According to r²SCAN+rVV10, V substituting for Sc in thortveitite (Sc2Si2O7) [C2/m] (1 in 8) has a total magnetization of the cell of 2 μB and a largest single-site spin moment (m_max) of 1.679 μB. According to DFT-r2SCAN, a neutral As vacancy (site 1 of 2) in Ga6NP3As2 [Pm] (24-atom cell) (remark: doubtful) has a total magnetization of the cell of 0.124 μB and a largest single-site spin moment (m_max) of 0.014 μB. At the r²SCAN+rVV10 level, a neutral I vacancy (VI) in CsCaI3 [R-3c, #167] (30-atom simulation cell) shows a total magnetization of the cell of 1 μB and a largest single-site spin moment (m_max) of 0.087 μB. According to DFT-HSE06, Sc substituting for Pt (ScPt) in L12 FePt3 [Pm-3m, #221] (1 out of 24) (remark: not the ground state; doubtful) has a total magnetization of the cell of 38.52 μB. At the r²SCAN+rVV10 level, a neutral Co-on-Nb antisite defect (CoNb) in double perovskite Sr2CoNbO6 [Fm-3m, #225] (40-atom simulation cell) shows a total magnetization of the cell of 10 μB and a largest single-site spin moment (m_max) of 3.196 μB. According to HSEsol, a neutral Mn vacancy (VMn) (site 3 of 3) in Mn3TeO8 [P2, #3] (24-atom simulation cell) has a total magnetization of the cell of 15 μB and a largest single-site spin moment (m_max) of 2.859 μB. At the r²SCAN+D3(BJ) level, a neutral S vacancy (VS) in BaMgS2O8 [R-3, #148] (48-atom simulation cell) shows a total magnetization of the cell of 6 μB and a largest single-site spin moment (m_max) of 1.434 μB. According to DFT-PBEsol, Te substituting for Br (TeBr) in K2PtBr4 [P4/mmm, #123] (1 out of 16) has a total magnetization of the cell of 1 μB. According to DFT-PBEsol, S substituting for I (site 2 of 2) in InSnI3 [Cmcm] (1 in 18) has a total magnetization of the cell of 1 μB and a largest single-site spin moment (m_max) of 0.220 μB. According to AM05, Bi substituting for Zr (BiZr) in ZrF4 [I41/amd, #141] (1 out of 8) has a total magnetization of the cell of 1 μB and a largest single-site spin moment (m_max) of 0.224 μB. According to DFT-r2SCAN, C substituting for N (CN) (6-fold site) in LaTaN2O [Pmc21, #26] (1 out of 16) has a total magnetization of the cell of 1 μB and a largest single-site spin moment (m_max) of 0.362 μB. According to DFT-PBEsol, H substituting for O (HO) (next to 1 Ni and 2 W) in wolframite NiWO4 (12.5% H doping) (remark: not the ground state) has a total magnetization of the cell of 3 μB and a largest single-site spin moment (m_max) of 1.356 μB. According to r²SCAN+D3(BJ), Ag substituting for Sr in Sr2SnO4 [Cmce] (1 in 8) has a total magnetization of the cell of 1 μB and a largest single-site spin moment (m_max) of 0.345 μB. According to r²SCAN+D3(BJ)-ATM, Zn substituting for Ga in Ag2GaBO4 [I-4] (1 in 5) has a total magnetization of the cell of 1 μB and a largest single-site spin moment (m_max) of 0.077 μB. According to SOGGA, Cr substituting for Ag in delafossite AgInO2 [R-3m] (25% Cr) (remark: doubtful: the moment doesn't fit the electron count, so bands are partly filled on this k-mesh) has a total magnetization of the cell of 4.76 μB and a largest single-site spin moment (m_max) of 3.819 μB. According to DFT-PBEsol, a neutral Al vacancy (site 1 of 5) in AlN [R3m] (70-atom cell) has a total magnetization of the cell of 3 μB and a largest single-site spin moment (m_max) of 0.481 μB. According to DFT (LDA), Cr substituting for Mn (CrMn) in MnPtSe4 [C2/m, #12] (1 out of 6) (remark: not the ground state; doubtful: the moment doesn't fit the electron count, so bands are partly filled on this k-mesh) has a total magnetization of the cell of 16.87 μB and a largest single-site spin moment (m_max) of 2.932 μB. At the LDA+U level, a neutral Na vacancy (site 3 of 3) in Na3PuO4 [Fmmm] (32-atom cell) shows a total magnetization of the cell of 11 μB and a largest single-site spin moment (m_max) of 2.524 μB. At the DFT-PBEsol level, Hg substituting for Tl (HgTl) in Tl3TaS4 [I-43m, #217] (1 out of 12) shows a total magnetization of the cell of 1 μB and a largest single-site spin moment (m_max) of 0.251 μB. At the HISS level, Sn substituting for Mn in MnAl [Pm-3m] (1 in 16) (remark: doubtful) shows a total magnetization of the cell of 56 μB. At the PBEsol+SOC level, vanadium substituting for Ti in tetragonal perovskite PbTiO3 (1 out of 8) shows a total magnetization of the cell of 0.995 μB, a largest single-site spin moment (m_max) of 0.858 μB and a largest orbital moment magnitude on any atom of 0.035 μB. According to DFT-HSE06, a neutral O vacancy (VO) (next to 1 Co and 2 Mn) in a sheet of Mn2CoO6 (27-atom simulation cell) (remark: not the ground state) has a total magnetization of the cell of 21 μB and a largest single-site spin moment (m_max) of 2.792 μB. At the HLE17 level, Ta substituting for Ag (TaAg) in chalcopyrite AgAlSe2 (1 out of 10) shows a total magnetization of the cell of 4.001 μB and a largest single-site spin moment (m_max) of 2.418 μB. According to r²SCAN+D3(BJ), In substituting for Si (InSi) in gamma-Y2Si2O7 (1 out of 8) has a total magnetization of the cell of 1 μB and a largest single-site spin moment (m_max) of 0.209 μB. According to rVV10, In substituting for Ge (InGe) (next to 1 Ge and 3 P) in Ge3AsP2 [C2/m, #12] (1 out of 18) (remark: doubtful) has a total magnetization of the cell of 0.496 μB and a largest single-site spin moment (m_max) of 0.039 μB. According to DFT-r2SCAN, Nb substituting for Se in CuSeO4 [C2/c] (1 in 6) has a total magnetization of the cell of 5 μB and a largest single-site spin moment (m_max) of 0.694 μB. According to DFT-r2SCAN, a neutral Mg-on-Gd antisite defect (MgGd) in MgGd3AlS7 [P63, #173] (24-atom simulation cell) has a total magnetization of the cell of 34.07 μB and a largest single-site spin moment (m_max) of 7.013 μB. At the MGGAC level, Se substituting for vanadium (Se_V) in CaV2O6 [C2/m, #12] (1 out of 6) shows a total magnetization of the cell of 0.985 μB and a largest single-site spin moment (m_max) of 0.205 μB. At the rVV10 level, a neutral Mn-on-At antisite defect (MnAt) in MnAt2 [C2/m, #12] (36-atom simulation cell) shows a total magnetization of the cell of 4 μB and a largest single-site spin moment (m_max) of 4.497 μB. At the DD-RSH-CAM level, a neutral In vacancy (VIn) (site 4 of 8) in In8Te3Se4S [P3m1, #156] (48-atom simulation cell) (remark: doubtful) shows a total magnetization of the cell of 1 μB. At the rMS-RPBEl level, a neutral F vacancy (VF) (site 3 of 4) in BaBr2F8 [I-4, #82] (44-atom simulation cell) shows a total magnetization of the cell of 0.999 μB and a largest single-site spin moment (m_max) of 0.440 μB. At the AM05 level, Ta substituting for Hf (site 1 of 2) in Sr3CaHf4O12 [Pm] (1 in 8) (remark: doubtful: the moment doesn't fit the electron count, so bands are partly filled on this k-mesh) shows a total magnetization of the cell of 0.704 μB and a largest single-site spin moment (m_max) of 0.353 μB.